[Boltzmann equation in PET-MAD, on a structure that the potential relaxed and DFT didn't] triclinic La4Se3O7 (P-1, No. 2), temperature: 300: off-diagonal share of the lattice thermal conductivity at room temperature in an MLIP-based BTE calculation = 33.71 %, proportion of heat-carrying phonon scattering due to 4-phonon interactions at room temperature (Peierls-Boltzmann equation, machine-learning force field) = 13.4 %, MLIP-BTE mean free path Λ50 at 50% thermal conductivity accumulation at room temperature = 6.0 nm, lattice thermal conductivity along the a axis at room temperature from the Boltzmann transport equation with a machine learning interatomic potential = 1.51 W m-1 K-1, phononic thermal conductivity κph parallel to the crystallographic b axis at room temperature from the BTE with a machine learning potential (MLP) = 1.69 W m-1 K-1, lattice thermal conductivity κL in the c direction at room temperature from the phonon BTE with a machine learning interatomic potential = 0.72 W m-1 K-1
[r2SCAN's bands fitted to HSE06's (with spin-orbit coupling)] Th3P4-type Th3As4, temperature: 600, bands: hse06, carriers: electrons, doping: 19: HSE06 band gap of the underlying bands, including spin–orbit coupling = 0.45 eV
[r2SCAN+rVV10] tetragonal AgHg2AlTe4 (I-42m, No. 121), (101) slab (remark: perhaps lowered by a distortion): E_surf = 0.33 J/m^2
[Boltzmann equation in r2SCAN+D4] trigonal Tm2CdO2Cl4 (P-3m1, No. 164): relative coherence contribution to the lattice thermal conductivity at room temperature (BTE, r2SCAN) = 2.00 %, mean κ_lat at room temperature obtained by solving the phonon Boltzmann equation with r2SCAN force constants = 7.18 W m-1 K-1, r2SCAN+vdW average phonon linewidth-to-frequency ratio at room temperature = 2.1 %, r2SCAN BTE phonon thermal conductivity κph in the direction of poorest heat conduction at room temperature = 0.46 W m-1 K-1, r2SCAN+rVV10 anisotropy ratio (max/min) of the lattice thermal conductivity at room temperature = 23.2